{"compound": "a-SiC:H with 42 at.% H (modeled as Si40C44H60)", "system": "reaction Si-Si + NH3 → Si-NH2 + H-Si of one molecule with one Si-Si bond, at one 2.39 Å bond picked for a low transition state, with the attacked Si bonded to 2 C and 2 Si, and the leaving Si to 1 H, 2 C and 1 Si at angles of 98°, 116° and 116° to the bond", "method": "r2SCAN on r2SCAN+rVV10 geometries", "remark": "not checked against measurements; the glass is a bond-switching model", "energy of the molecule beside the bond before it reacts (relative to the free gas and the empty glass) [eV]": 0.22}
{"compound": "phosphosilicate glass (PSG) with P:Si = 1:8 (Si32P4O74 model)", "system": "reaction P=O + NH3 → P(NH2)-OH of one molecule with one P=O bond, at one 1.45 Å bond picked as typical, with the attacked P bonded to 4 O, and the double bond's O to 1 P", "method": "rev-vdW-DF2 on r2SCAN+rVV10 geometries", "remark": "not checked against measurements; the glass is a bond-switching model", "energy of the molecule beside the bond before it reacts (relative to the free gas and the empty glass) [eV]": -0.37}
{"compound": "carbon-doped oxide (SiCOH) with two CH3 for every three Si (amorphous Si27C18O45H54 model)", "system": "reaction Si-O + CH3OH → Si-OCH3 + H-O of one molecule with one Si-O bond, local geometry of one site selected for a low transition state: Si–O 1.63 Å, Si–O–Si 134°, 4 O nearest neighbours at the attacked Si, 2 Si at the leaving O", "method": "PBE0-D3(BJ) on r2SCAN+rVV10 geometries", "remark": "not checked against measurements; the glass is a bond-switching model", "energy of the molecule beside the bond before it reacts (relative to the free gas and the empty glass) [eV]": -0.49}
{"compound": "fluorosilicate glass (SiOF) with 7% F (modelled as Si36F8O68)", "system": "reaction Si-F + HBr → Si-Br + HF of one molecule with one Si-F bond, at one 1.59 Å bond picked for a low transition state, with the attacked Si bonded to 1 F and 3 O, and the leaving F to 1 Si", "method": "rev-vdW-DF2 on r2SCAN+rVV10 geometries", "remark": "not checked against measurements; the glass is a bond-switching model", "energy of the molecule beside the bond before it reacts (relative to the free gas and the empty glass) [eV]": -0.19}
{"compound": "amorphous HfSiO4", "system": "reaction Hf-O + H2O → Hf-OH + H-O of one molecule with one Hf-O bond, at one 1.98 Å bond picked as typical, with the attacked Hf bonded to 6 O, and the leaving O to 1 Si and 1 Hf at an angle of 134° to the bond", "method": "PBE0-D3(BJ) on r2SCAN+rVV10 geometries", "remark": "not checked against measurements; a learned potential made the glass; other bonds change too; the search is unsure in glasses with a metal", "energy of the molecule beside the bond before it reacts (relative to the free gas and the empty glass) [eV]": -1.12}
{"compound": "amorphous Si:H at 10 at.% H concentration (cell composition H12Si108)", "system": "reaction Si-H + HF → Si-F + H2 of one molecule with one Si-H bond, at one 1.49 Å bond picked as typical, with the attacked Si bonded to 2 H and 2 Si, and the leaving H to 1 Si", "method": "r2SCAN+rVV10", "remark": "not checked against measurements; a learned potential made the glass; some cells of the glass have a lower form", "energy of the molecule beside the bond before it reacts (relative to the free gas and the empty glass) [eV]": 0.27}
{"compound": "hydrogenated amorphous silicon carbonitride (a-SiCN:H, 39 at.% H, Si36N22C28H54 cell)", "system": "reaction Si-H + HBr → Si-Br + H2 of one molecule with one Si-H bond, one site selected for low TS energy, d(Si–H) = 1.5 Å, attacked Si with 1 H, 2 N and 1 C neighbors, leaving H with 1 Si", "method": "r2SCAN on r2SCAN+rVV10 geometries", "remark": "not checked against measurements; the glass is a bond-switching model", "energy of the molecule beside the bond before it reacts (relative to the free gas and the empty glass) [eV]": -0.25}
{"compound": "organosilicate glass (SiCOH) with one methyl group to each Si (modelled as Si22C22O33H66)", "system": "reaction Si-O + HBr → Si-Br + H-O of one molecule with one Si-O bond, at one 1.63 Å bond picked as typical, with the attacked Si bonded to 3 O and 1 C, and the leaving O to 2 Si at an angle of 130° to the bond", "method": "r2SCAN on r2SCAN+rVV10 geometries", "remark": "not checked against measurements; the glass is a bond-switching model", "energy of the molecule beside the bond before it reacts (relative to the free gas and the empty glass) [eV]": -0.04}
{"compound": "non-crystalline SiO2 with 1 mol of OH per 6 mol of Si (simulation cell Si36O75H6)", "system": "reaction Si-OH + H2 → Si-H + H2O of one molecule with one Si-OH bond, at one typical 1.62 Å bond of the attacked SiO4 unit, leaving O attached to 1 H and 1 Si, its other bond at 116° to this one", "method": "rev-vdW-DF2 on r2SCAN+rVV10 geometries", "remark": "not checked against measurements; the glass is a bond-switching model", "energy of the molecule beside the bond before it reacts (relative to the free gas and the empty glass) [eV]": 0.12}
{"compound": "Si30C10O55H30 supercell representing OSG (SiCOH) with 1 terminal methyl per 3 Si", "system": "reaction Si-O + HCl → Si-Cl + H-O of one molecule with one Si-O bond, one bond chosen for a low TS, 1.65 Å long, coordination 3 O + 1 C at the attacked Si and 2 Si at the leaving O, angle at that O 122°", "method": "rev-vdW-DF2 on r2SCAN+rVV10 geometries", "remark": "not checked against measurements; the glass is a bond-switching model", "energy of the molecule beside the bond before it reacts (relative to the free gas and the empty glass) [eV]": -0.42}
{"compound": "amorphous SiBCN with 8 at.% H (Si28B24N54C8H10 model)", "system": "reaction Si-C + H2O → Si-OH + H-C of one molecule with one Si-C bond, scissile bond of 1.93 Å chosen to give a low-energy transition structure, attacked Si center bearing 3 N and 1 C, departing C bearing 2 B and 2 Si, angled 95°, 112° and 129° from that bond", "method": "r2SCAN on r2SCAN+rVV10 geometries", "remark": "not checked against measurements; the glass is a bond-switching model; this glass's gap and easiest reactions may be those of defects", "energy of the molecule beside the bond before it reacts (relative to the free gas and the empty glass) [eV]": -0.50}
{"compound": "amorphous Ta2O5", "system": "reaction Ta-O + H2O → Ta-OH + H-O of one molecule with one Ta-O bond, at one 1.81 Å bond picked as typical, with the attacked Ta bonded to 5 O, and the leaving O to 2 Ta at an angle of 141° to the bond", "method": "rev-vdW-DF2 on r2SCAN+rVV10 geometries", "remark": "not checked against measurements; a learned potential made the glass; other bonds change too; the search is unsure in glasses with a metal", "energy of the molecule beside the bond before it reacts (relative to the free gas and the empty glass) [eV]": -0.18}
{"compound": "amorphous SiOCN with 11 at.% H (Si40O40N18C10H14 model)", "system": "reaction Si-N + HF → Si-F + H-N of one molecule with one Si-N bond, for one 1.73 Å Si–N bond chosen for a low-energy transition state, attacked Si bonded to 2 O, 1 N and 1 C, leaving N bonded to 3 Si at 107° and 135° to that bond", "method": "r2SCAN+rVV10", "remark": "not checked against measurements; the glass is a bond-switching model", "energy of the molecule beside the bond before it reacts (relative to the free gas and the empty glass) [eV]": -0.64}
{"compound": "BPSG with an atomic ratio B:P:Si = 3:2:14 (modeled as Si28B6P4O75)", "system": "reaction Si-O + H2 → Si-H + H-O of one molecule with one Si-O bond, single typical site: bond length 1.62 Å, Si under attack with 4 O neighbors, departing O with 2 Si neighbors and a bond angle of 143°", "method": "PBE0-D3(BJ) on r2SCAN+rVV10 geometries", "remark": "not checked against measurements; the glass is a bond-switching model", "energy of the molecule beside the bond before it reacts (relative to the free gas and the empty glass) [eV]": -0.01}
{"compound": "amorphous sp²-bonded BN", "system": "reaction B-N + NH3 → B-NH2 + H-N of one molecule with one B-N bond, at one 1.48 Å bond picked for a low transition state, with the attacked B bonded to 3 N, and the leaving N to 3 B at angles of 102° and 143° to the bond", "method": "PBE0-D3(BJ) on r2SCAN+rVV10 geometries", "remark": "not checked against measurements; the glass is a bond-switching model", "energy of the molecule beside the bond before it reacts (relative to the free gas and the empty glass) [eV]": -1.39}
{"compound": "a-Al2SiO5", "system": "reaction Si-O + NH3 → Si-NH2 + H-O of one molecule with one Si-O bond, local environment of one typical 1.57 Å bond: 4 O around the attacked Si, 1 Si and 1 Al around the departing O, with a 162° bond angle at the latter", "method": "rev-vdW-DF2 on r2SCAN+rVV10 geometries", "remark": "not checked against measurements; a learned potential made the glass; other bonds change too; the search is unsure in glasses with a metal", "energy of the molecule beside the bond before it reacts (relative to the free gas and the empty glass) [eV]": -1.69}
{"compound": "hydrogenated amorphous silicon carbonitride (a-SiCN:H, 21 at.% H, Si46N32C26H28 cell)", "system": "reaction Si-H + NH3 → Si-NH2 + H2 of one molecule with one Si-H bond, at one 1.49 Å bond picked for a low product, with the attacked Si bonded to 1 H, 2 N and 1 C, and the leaving H to 1 Si", "method": "r2SCAN on r2SCAN+rVV10 geometries", "remark": "not checked against measurements; the glass is a bond-switching model; this glass's gap and easiest reactions may be those of defects", "energy of the molecule beside the bond before it reacts (relative to the free gas and the empty glass) [eV]": -0.15}
{"compound": "a-MgSiO3", "system": "reaction Mg-O + H2O → Mg-OH + H-O of one molecule with one Mg-O bond, one scissile bond of 1.91 Å picked for a low-energy TS, attacked Mg centre bearing 5 O, departing O bearing 1 Si and 2 Mg at 88° and 170° to the scissile bond", "method": "rev-vdW-DF2 on r2SCAN+rVV10 geometries", "remark": "not checked against measurements; a learned potential made the glass; other bonds change too; the search is unsure in glasses with a metal", "energy of the molecule beside the bond before it reacts (relative to the free gas and the empty glass) [eV]": -1.32}
{"compound": "a-As2Se3", "system": "reaction As-As + H2O → As-OH + H-As of one molecule with one As-As bond, at one 2.55 Å bond picked as typical, with the attacked As bonded to 2 Se and 1 As, and the leaving As to 2 Se and 1 As at angles of 101° and 103° to the bond", "method": "PBE0-D3(BJ) on r2SCAN+rVV10 geometries", "remark": "not checked against measurements; a learned potential made the glass", "energy of the molecule beside the bond before it reacts (relative to the free gas and the empty glass) [eV]": -0.60}
{"compound": "a-Si3N4", "system": "reaction Si-N + NH3 → Si-NH2 + H-N of one molecule with one Si-N bond, attack at the Si of one SiN4 unit, 1.74 Å bond taken as typical, leaving N shared by 3 Si at 118° and 124° to this bond", "method": "rev-vdW-DF2 on r2SCAN+rVV10 geometries", "remark": "not checked against measurements; a learned potential made the glass; other bonds change too", "energy of the molecule beside the bond before it reacts (relative to the free gas and the empty glass) [eV]": 1.82}
{"compound": "a-Y2O3", "system": "reaction Y-O + H2O → Y-OH + H-O of one molecule with one Y-O bond, at one 2.27 Å bond picked for a low product and as typical, with the attacked Y bonded to 7 O, and the leaving O to 4 Y at angles of 93°, 123° and 133° to the bond", "method": "PBE0-D3(BJ) on r2SCAN+rVV10 geometries", "remark": "not checked against measurements; a learned potential made the glass; other bonds change too; the search is unsure in glasses with a metal", "energy of the molecule beside the bond before it reacts (relative to the free gas and the empty glass) [eV]": 0.36}
{"compound": "densified form of amorphous SiO2", "system": "reaction Si-O + HF → Si-F + H-O of one molecule with one Si-O bond, local geometry of one site selected for a low transition state: Si–O 1.65 Å, Si–O–Si 124°, 4 O nearest neighbours at the attacked Si, 2 Si at the leaving O", "method": "rev-vdW-DF2 on r2SCAN+rVV10 geometries", "remark": "not checked against measurements; the glass is a bond-switching model", "energy of the molecule beside the bond before it reacts (relative to the free gas and the empty glass) [eV]": 0.03}
{"compound": "a-Si2N2O", "system": "reaction Si-N + NH3 → Si-NH2 + H-N of one molecule with one Si-N bond, N bound to 3 Si is displaced from Si with 1 O and 3 N ligands, at a single representative 1.69 Å bond forming Si–N–Si angles of 90° and 156°", "method": "r2SCAN+rVV10", "remark": "not checked against measurements; a learned potential made the glass", "energy of the molecule beside the bond before it reacts (relative to the free gas and the empty glass) [eV]": 0.92}
{"compound": "a-InGaZnO4", "system": "reaction Ga-O + H2 → Ga-H + H-O of one molecule with one Ga-O bond, at one 2.13 Å bond picked for a low transition state, with the attacked Ga bonded to 5 O, and the leaving O to 2 Zn, 1 In and 1 Ga at angles of 93°, 121° and 129° to the bond", "method": "r2SCAN on r2SCAN+rVV10 geometries", "remark": "not checked against measurements; a learned potential made the glass; the search is unsure in glasses with a metal", "energy of the molecule beside the bond before it reacts (relative to the free gas and the empty glass) [eV]": 0.64}
{"compound": "a-Na2Si2O5", "system": "reaction Si-O + H2O → Si-OH + H-O of one molecule with one Si-O bond, at a representative 1.58 Å Si–O bond, attacked Si coordinated by 4 O, leaving O by 1 Si and 3 Na at 92°, 108° and 132° to the bond", "method": "PBE0-D3(BJ) on r2SCAN+rVV10 geometries", "remark": "not checked against measurements; a learned potential made the glass; other bonds change too; the search is unsure in glasses with a metal", "energy of the molecule beside the bond before it reacts (relative to the free gas and the empty glass) [eV]": 0.23}
{"compound": "a-SiOₓ (x = 1.75, Si40O70 model)", "system": "reaction Si-Si + H2O → Si-OH + H-Si of one molecule with one Si-Si bond, at one 2.29 Å bond picked for a low transition state and as typical, with the attacked Si bonded to 3 O and 1 Si, and the leaving Si to 3 O and 1 Si at angles of 100°, 109° and 120° to the bond", "method": "PBE0-D3(BJ) on r2SCAN+rVV10 geometries", "remark": "not checked against measurements; the glass is a bond-switching model", "energy of the molecule beside the bond before it reacts (relative to the free gas and the empty glass) [eV]": 0.30}
{"compound": "a-ZrO2", "system": "reaction Zr-O + H2 → Zr-H + H-O of one molecule with one Zr-O bond, for one 2.07 Å Zr–O bond chosen for its low-energy transition state, attacked Zr coordinated by 6 O, leaving O by 3 Zr, Zr–O–Zr angles 126° and 129° to that bond", "method": "PBE0-D3(BJ) on r2SCAN+rVV10 geometries", "remark": "not checked against measurements; a learned potential made the glass; other bonds change too; the search is unsure in glasses with a metal", "energy of the molecule beside the bond before it reacts (relative to the free gas and the empty glass) [eV]": 0.44}
{"compound": "a-Si4O5N2", "system": "reaction Si-O + H2O → Si-OH + H-O of one molecule with one Si-O bond, one bond chosen as representative, 1.61 Å long, coordination 3 O + 1 N at the attacked Si and 2 Si at the leaving O, angle at that O 149°", "method": "r2SCAN on r2SCAN+rVV10 geometries", "remark": "not checked against measurements; a learned potential made the glass", "energy of the molecule beside the bond before it reacts (relative to the free gas and the empty glass) [eV]": 0.05}
{"compound": "SiCO glass without hydrogen (carbon content 9 at.%, represented by Si42C10O64)", "system": "reaction Si-O + NH3 → Si-NH2 + H-O of one molecule with one Si-O bond, one bond chosen as representative, 1.66 Å long, coordination 3 O + 1 C at the attacked Si and 2 Si at the leaving O, angle at that O 129°", "method": "r2SCAN+rVV10", "remark": "not checked against measurements; the glass is a bond-switching model; other bonds change too", "energy of the molecule beside the bond before it reacts (relative to the free gas and the empty glass) [eV]": -0.67}
{"compound": "organosilicate glass (SiCOH) with CH2 as a quarter of its bridges (modelled as Si32C16O48H32)", "system": "reaction Si-C + HF → Si-F + H-C of one molecule with one Si-C bond, at one 1.86 Å bond picked as typical, with the attacked Si bonded to 2 O and 2 C, and the leaving C to 2 H and 2 Si at angles of 107°, 110° and 115° to the bond", "method": "rev-vdW-DF2 on r2SCAN+rVV10 geometries", "remark": "not checked against measurements; the glass is a bond-switching model", "energy of the molecule beside the bond before it reacts (relative to the free gas and the empty glass) [eV]": -0.46}